Computed values

ωB97M-V//ωB97X-D3(BJ) gives the gas-phase dissociation Si(NH2)(NMe2)2⁺ → Si(NMe2)2⁺ + NH2 (remark: not checked against measurements) a D(0 K) of 5.06 eV.
ωB97M-V//ωB97X-D3(BJ) predicts that the gas-phase dissociation GaCl2(OMe)⁻ → GaCl(OMe) + Cl⁻ (remark: not checked against measurements) has a D(0 K) of 2.14 eV.
ωB97M-V//ωB97X-D3(BJ) predicts that the gas-phase dissociation Mo(iPr)Cl5⁺ (rearranged) → Mo(iPr)Cl4 + Cl⁺ (remark: not checked against measurements) has a D(0 K) of 7.78 eV.
ωB97M-V//ωB97X-D3(BJ) predicts that loss of a neutral V atom from gaseous VCl⁺ to give Cl⁺ (remark: not checked against measurements; a ground state's spin is unsure) has a D(0 K) of 9.87 eV.
ωB97M-V//ωB97X-D3(BJ) predicts that the gas-phase dissociation MoCl5(OH)⁺ (rearranged) → MoCl5⁺ + OH (remark: not checked against measurements) has a D(0 K) of 2.43 eV.
ωB97M-V//ωB97X-D3(BJ) gives the gas-phase dissociation Ir(iPr-amd)⁻ (rearranged) → Ir⁻ + iPr-amd (iPr-amd: N,N'-diisopropylacetamidinato) (remark: not checked against measurements; a ground state's spin is unsure) a D(0 K) of 2.46 eV.
ωB97M-V//ωB97X-D3(BJ) predicts that the gas-phase dissociation Ru(CO)(CNMe)⁻ → Ru(CO) + CNMe⁻ (as loosely held pieces) (CNMe: methyl isocyanide) (remark: not checked against measurements; unsure, as CCSD(T) disagrees) has a D(0 K) of 2.51 eV.
ωB97M-V//ωB97X-D3(BJ) gives the Zr + O⁻ dissociation channel of gas-phase ZrO⁻ (remark: not checked against measurements; an atom's spin-orbit lowering may be too small) a D(0 K) of 7.25 eV.
ωB97M-V//ωB97X-D3(BJ) predicts that the gas-phase dissociation ZrHF3⁺ → ZrF3⁺ + H (remark: not checked against measurements) has a D(0 K) of 0.24 eV.
ωB97M-V//ωB97X-D3(BJ) gives the gas-phase dissociation AlMe3(SMe2)⁻ (in loosely held pieces) → AlMe2(SMe2)⁻ + CH3 (remark: not checked against measurements; a ground state's spin is unsure) a D(0 K) of 3.53 eV.
ωB97M-V//ωB97X-D3(BJ) predicts that the gas-phase dissociation SeH(SiMe3)⁺ → SeH⁺ + SiMe3 (remark: not checked against measurements) has a D(0 K) of 4.85 eV.
ωB97M-V//ωB97X-D3(BJ) gives the gas-phase dissociation iPr-fmd⁺ (rearranged) → (CH3)2CHNCHN + iPr⁺ (parent molecule: the neutral radical of the N,N'-diisopropylformamidinato ligand) (remark: not checked against measurements) a D(0 K) of 4.87 eV.
ωB97M-V//ωB97X-D3(BJ) gives the gas-phase dissociation TaO(NH2)2⁻ → Ta(NH2)2 + O⁻ (remark: not checked against measurements) a D(0 K) of 7.39 eV.
ωB97M-V//ωB97X-D3(BJ) predicts that the gas-phase dissociation Ti(NH2)(NMe2)⁻ → Ti(NH2)⁻ + NMe2 (remark: not checked against measurements) has a D(0 K) of 3.14 eV.
ωB97M-V//ωB97X-D3(BJ) predicts that Ge(GeH<sub>3</sub>)Cl<sub>3</sub>⁻(g) → Ge(GeH<sub>3</sub>)Cl<sub>2</sub>(g) + Cl⁻(g) (remark: not checked against measurements) has a D(0 K) of 1.72 eV.
ωB97M-V//ωB97X-D3(BJ) gives the gas-phase release of a singly charged chlorine cation from TaFCl⁺ to form TaF (remark: not checked against measurements) a D(0 K) of 9.96 eV.
ωB97M-V//ωB97X-D3(BJ) predicts that the gas-phase dissociation ZrF2(NMe2)⁺ → ZrF(NMe2)⁺ + F (remark: not checked against measurements) has a D(0 K) of 6.40 eV.
ωB97M-V//ωB97X-D3(BJ) gives the gas-phase dissociation Mo(NtBu)2(OH)2⁺ → Mo(NtBu)2(OH)⁺ + OH (remark: not checked against measurements) a D(0 K) of 3.76 eV.
ωB97M-V//ωB97X-D3(BJ) gives the gas-phase dissociation Ir(Me-amd)(cod)⁺ → Ir(cod)⁺ + Me-amd (Me-amd: N,N'-dimethylacetamidinato, cod: 1,5-cyclooctadiene) (remark: not checked against measurements) a D(0 K) of 4.30 eV.
ωB97M-V//ωB97X-D3(BJ) predicts that the gas-phase dissociation Sn(SH)4⁺ → Sn(SH)3⁺ + SH (remark: not checked against measurements) has a D(0 K) of 1.06 eV.
ωB97M-V//ωB97X-D3(BJ) gives the gas-phase dissociation ZnMe(iBu)⁺ → Zn(iBu)⁺ + CH3 (remark: not checked against measurements) a D(0 K) of 1.53 eV.
ωB97M-V//ωB97X-D3(BJ) predicts that the gas-phase dissociation ZnMe(OAc)⁻ → Zn(OAc) + CH3⁻ (remark: not checked against measurements; the ion is at best metastable) has a D(0 K) of 3.07 eV.
ωB97M-V//ωB97X-D3(BJ) gives WF<sub>3</sub>(OH)⁻(g) → WF<sub>2</sub>(OH)(g) + F⁻(g) (remark: not checked against measurements; a ground state's spin is unsure) a D(0 K) of 3.78 eV.
ωB97M-V//ωB97X-D3(BJ) predicts that the gas-phase dissociation NHtBu⁺ (rearranged) → (CH3)2CNH + CH3⁺ (parent molecule: tert-butylaminyl radical) (remark: not checked against measurements) has a D(0 K) of 5.41 eV.